Simulation summary

With DFT (PBEsol), we obtain for Au4AgGa (space group Cmmm) a lowest zone-center optical phonon frequency (negative if imaginary) of 56.87 1/cm.

Calculations on ZrWCoSi2 (space group I-4m2) with MACE-MPA-0 (machine-learned potential) yield a lowest zone-center optical phonon frequency (negative if imaginary) of 91.35 1/cm.

Calculations on Ge2PbC2 (space group Ima2) with PET-MAD-S 1.6 (machine-learned potential) yield a lowest zone-center optical phonon frequency (negative if imaginary) of 24.93 1/cm.

Calculations on monoclinic BiCs4O5P (space group Cm) with DFT (PBEsol) yield a lowest zone-center optical phonon frequency (negative if imaginary) of 22.01 1/cm, a relative permittivity εr (electronic contribution, averaged over directions) of 3.737, an E_onset (α = 10 μm⁻¹) of 2.023 eV, a reflectance (589 nm) of 24.87 %, an index of refraction at 589 nm of 2.704 and an extinction coefficient k at 589 nm of 0.822.

Calculations on beta-indium(II) selenide (-2% biaxial strain in the (0001) plane) with rev-vdW-DF2 yield a lowest zone-center optical phonon frequency (negative if imaginary) of 16.08 1/cm.

Calculations on gray arsenic (+1% uniaxial strain along [1-100]) with vdW-DF3-opt2 yield a lowest zone-center optical phonon frequency (negative if imaginary) of 166.8 1/cm.

Calculations on cubic CoCuSb (space group F-43m) with PET-OMat-S (machine-learned potential) yield a lowest zone-center optical phonon frequency (negative if imaginary) of 151.1 1/cm.

With PET-MAD-S 1.6 (machine-learned potential), we obtain for monoclinic Ba2BrIN6 (space group Pm) a lowest zone-center optical phonon frequency (negative if imaginary) of 50.83 1/cm.

With PET-OMat-S (machine-learned potential), we obtain for tetragonal Ir4P3Sr (space group P4/mmm) a lowest zone-center optical phonon frequency (negative if imaginary) of 34.52 1/cm.

With PET-OMat-S (machine-learned potential), we obtain for orthorhombic GaLuZn2 (space group Cmcm) a lowest zone-center optical phonon frequency (negative if imaginary) of 43.91 1/cm.

Calculations on KLuO2 (space group P63/mmc) with MACE-MPA-0 (machine-learned potential) yield a lowest zone-center optical phonon frequency (negative if imaginary) of 39.24 1/cm.

Calculations on La2LuAlO6 (space group I4/m) with MACE-MPA-0+D3(BJ) (machine-learned potential) yield a lowest zone-center optical phonon frequency (negative if imaginary) of -138.5 1/cm.

With DFT (PBEsol), we obtain for tetragonal Cs3O4Ta (space group I-42m) a lowest zone-center optical phonon frequency (negative if imaginary) of 35.98 1/cm.

With r2SCAN+D3(BJ), we obtain for triclinic C10H24Cu2N4O8 (space group P-1) (at 8 GPa) (remark: not the ground state) a lowest zone-center optical phonon frequency (negative if imaginary) of 92.05 1/cm.

Calculations on cubic AgW3 (space group Fm-3m) with DFT-LDA yield a lowest zone-center optical phonon frequency (negative if imaginary) of 96.63 1/cm.

Calculations on SrNbPO2 (space group P4/mmm) with MACE-MPA-0 (machine-learned potential) yield a lowest zone-center optical phonon frequency (negative if imaginary) of -209.3 1/cm.